Q: What does r²SCAN give for the (0001) surface of Te-I (6.0 Å thin film) (remark: doubtful: it includes the strain energy of another functional's geometry)?
A: The surface energy is 0.25 J/m2.

Q: What does MACE-MPA-0 (machine-learned potential) give for the (110) surface of GeSiO4 (I41md) (6.5 Å film)?
A: The surface energy is 0.94 J/m2.

Q: What does PBEsol give for the (001) surface of trirutile Li2TiF6 (8.9 Å thin film)?
A: The surface energy is 0.24 J/m2.

Q: What does SCAN give for the (10-10) surface of ZrTa2C3 (#164) (8.3 Å thin film) (remark: doubtful: it includes the strain energy of another functional's geometry)?
A: The surface energy is 3.71 J/m2.

Q: What does SCAN give for the (110) surface of 3C-AlN (9.3 Å thin film) (remark: doubtful: it includes the strain energy of another functional's geometry)?
A: The surface energy is 2.50 J/m2.

Q: What does PET-OMat-S (machine-learned potential) give for the (110) surface of tetragonal LaC2 (#139) (8.4 Å thin film)?
A: The surface energy is 0.50 J/m2.

Task: estimate the PET-OMAD-S (machine-learned potential) result for the (11-20) surface of InGaAsSb (#156) (8.7 Å thin film).
Answer: surface energy 0.31 J/m2

Task: estimate the PBE result for the (001) surface of Pt2Mo-type VNi2 (Immm) (11.3 Å film) (remark: doubtful: it includes the strain energy of another functional's geometry).
Answer: surface energy 2.67 J/m2

Q: What does rigid-ion Morse (force field) give for the (0001) surface of ilmenite-type MgSnO3 (R-3) (4.8 Å film)?
A: The surface energy is 0.92 J/m2.

Task: estimate the LDA result for the (010) surface of ordered Hf0.6Zr0.4N (#71) (6.8 Å thin film) (remark: doubtful: it includes the strain energy of another functional's geometry).
Answer: surface energy 1.98 J/m2

In the lab, Al2O3 (phase not stated) shows a mean surface energy of 0.905 J/m² (face).
Task: estimate the PBE+D3(BJ) result for the (010) surface of Al2O3 (#58) (19.4 Å thin film) (remark: doubtful: it includes the strain energy of another functional's geometry).
Answer: surface energy 1.83 J/m2

Task: estimate the PBEsol result for the (100) surface of bridgmanite (MgSiO3) (Pnma) (7.4 Å film).
Answer: surface energy 1.61 J/m2

As measured, TiO2 (rutile, P42/mnm) has a mean surface energy of 2.2 J/m² (calorimetry).
Q: What does MACE-MPA-0+D3(BJ) (machine-learned potential) give for the (100) surface of rutile TiO2 (#136) (11.6 Å thin film)?
A: The surface energy is 1.05 J/m2.

When ZrO2 (monoclinic, P21/c) is measured, the mean surface energy is 2.9 J/m² (surface enthalpy, hydrated surface, averaged over facets, calorimetry on nanoparticles).
Task: estimate the LDA result for the (001) surface of monoclinic ZrO2 (P21/c) (10.6 Å film) (remark: doubtful: it includes the strain energy of another functional's geometry).
Answer: surface energy 1.82 J/m2

Q: What does optB88-vdW give for the (110) surface of CsCl-type PdAl (6.5 Å thin film) (remark: doubtful: it includes the strain energy of another functional's geometry)?
A: The surface energy is 1.33 J/m2.

Q: What does r2SCAN+D4 give for the (001) surface of CuS2 (#205) (8.7 Å thin film) (remark: doubtful: it includes the strain energy of another functional's geometry)?
A: The surface energy is 0.49 J/m2.

Q: What does PBEsol give for the (010) surface of InGaAlSb3 (#44) (8.9 Å thin film)?
A: The surface energy is 0.52 J/m2.

Task: estimate the PET-OMat-S (machine-learned potential) result for the (110) surface of HfCoSi (#216) (8.1 Å thin film).
Answer: surface energy 1.59 J/m2

Q: What does PET-OMAD-S (machine-learned potential) give for the (11-20) surface of ordered Ta0.5Nb0.5C (#187) (7.4 Å thin film)?
A: The surface energy is 2.30 J/m2.

Q: What does LDA give for the (010) surface of BiVN2F2 (#65) (11.3 Å thin film) (remark: doubtful: it includes the strain energy of another functional's geometry)?
A: The surface energy is 0.29 J/m2.

Task: estimate the LDA result for the (001) surface of Ba2HfO4 (#139) (6.8 Å thin film) (remark: doubtful: it includes the strain energy of another functional's geometry).
Answer: surface energy 0.81 J/m2

Task: estimate the PET-OMat-S (machine-learned potential) result for the (110) surface of Hf2RuNi (#123) (6.7 Å thin film).
Answer: surface energy 1.72 J/m2

When In (I4/mmm) is measured, the mean surface energy is 0.63 J/m² (generally measured just below the melting point).
Q: What does PBEsol give for the (100) surface of In (I4/mmm) (6.7 Å film)?
A: The surface energy is 0.52 J/m2.

As measured, NbC (Fm-3m) has a mean surface energy of 2.35 J/m².
Q: What does PET-MAD-S 1.6 (machine-learned potential) give for the (110) surface of NbC (#216) (3.4 Å thin film)?
A: The surface energy is 2.23 J/m2.